Compound & Space group & Case & Method & Largest shift of a host atom [Å] \\
\hline
Mo$_{2}$STe$_{3}$ & Pmm2 & neutral vacant Mo site (Va$_{Mo}$) (site 2 of 4), 24-atom supercell & r²SCAN+rVV10 & 0.159 \\
MnPd14Ag & P4/mmm & neutral O interstitial, 32-atom cell & DFT-r2SCAN & 0.269 \\